DFT results

At the HSE06-D3(BJ)//r2SCAN+rVV10 level, the reaction GeH4(g) + H* → GeH3* + H2(g) (exchange with a surface group; the molecule's Ge atom gives one of its own H atoms to the leaving group, and takes the surface's) at a surface Ge atom on hydrogen-passivated germanium (111) surface (1.25 nm² cell) (remark: not checked against measurements) shows an E$_{ads}$ of the unreacted molecule (negative = bound) of -0.22 eV, a net reaction energy including product desorption, from separated reactants to separated products of -0.53 eV, an energy of the adsorbed products relative to the separated reactants, before desorption of -0.59 eV and an energy of desorption of the gaseous product of 0.05 eV.
At the HSE06-D3(BJ)//r2SCAN+rVV10 with a ωB97M-V cluster correction level, the etch step (*Si)2(*SiH)Si(NH2) + HBr(g) → (*Si)2SiBr(NH2) + *SiH2 (HBr breaking the Si-Si dimer bond) on (100) face of silicon in the 2×1 reconstruction, with each dimer passivated by one NH$_2$ and one H and NH$_2$ confined to one side of the row (1.18 nm² cell) (remark: not checked against measurements; a proton is already shared or passed in the adsorbed state) shows an adsorption energy ΔE$_{ads}$ of the unreacted species (more negative = more strongly bound) of -1.02 eV.